Calculated properties

Formula & Space group & Case & Method & Remark & Net moment [μB per atom] \\
\hline
ZnCuTi & P4mm & cell parameters taken from TiRhZn & SOGGA & - & 0.10 \\
VZrSe$_{2}$Te$_{2}$ & P3m1 & - & r2SCAN+rVV10 & - & 0.20 \\
CuMnSe$_{2}$ & P-4m2 & - & rVV10 & - & 1.00 \\
Y2ZnFe3 & R-3m & - & rVV10 & - & 0.67 \\
Sn$_{2}$VS$_{2}$Se$_{4}$ & P3m1 & cell parameters taken from TaSn$_{2}$S$_{2}$Se$_{4}$ & HSE06 & - & 0.11 \\
InMn$_{2}$SbO$_{6}$ & R3 & - & LDA & not the ground state & 0.99 \\
ErTeF & P4/nmm & - & r²SCAN & - & 0.92 \\
AgEuTeF & P4/nmm & - & r²SCAN & - & 1.75 \\
V$_{2}$TaS$_{5}$Se & P3m1 & - & BEEF-vdW & doubtful: it relaxed to a cell whose proportions differ from the given one's by over 8% & 0.22 \\
MgTiCu2 & P4/mmm & - & LDA & - & 0.00 \\
AlRuCl$_{6}$ & R-3m & - & HSE06 & not the ground state & 0.00 \\
PdMnO2 & R-3m & - & LAK & - & 0.97 \\